Simulation summary

| compound | symmetry | case | theory | remark | result | expt. |
|---|---|---|---|---|---|---|
| L12 NbZn3 | - | - | GGA-PBEsol | - | cell parameter a 3.871 angstrom | a = 3.934 Å (cubic, ordered Cu3Au-type arrangement, X-ray powder diffraction) |
| Ti2V2CN | C2/m, no. 12 | (1 0 0) facet, 10.2 Å film | optB88-vdW | - | net magnetization 0.10 μB/atom | - |
| Sr2InSbN4 | C2/m | (100) surface, 17.4 Å film | MACE-MPA-0 (machine-learned potential) | - | surface formation energy 1.23 J m-2 | - |
| Hg2P3Cl | C2/c, no. 15 | (0 0 1) facet, 11.2 Å film | PET-OMAD-S (machine-learned potential) | - | surface formation energy 0.60 J m-2 | - |
| PbCl2-type barium dichloride | - | (0 1 0) facet, 7.0 Å film | HSE06@PBE | - | E_vac − E_CBM 1.55 eV | - |
| WTi5C6 | C2/m, no. 12 | (1 0 0) facet, 6.4 Å film | GGA-PBE | doubtful: it includes the strain energy of another functional's geometry | surface formation energy 1.61 J m-2 | - |
| GeBi2Te4 | R-3m, no. 166 | ultrathin sheet, 1 layer | PBE+SOC | - | theoretical band gap 0.45 eV | bulk GeBi2Te4 (R-3m): band gap 0.23 eV |
| Si5GeN8 | Pm | neutral N vacancy (site 2 of 8), 28-atom cell | r²SCAN | - | avg. 1NN radial relaxation around the defect (+ outward, − inward) -0.073 angstrom; maximum host-atom displacement 0.211 angstrom | - |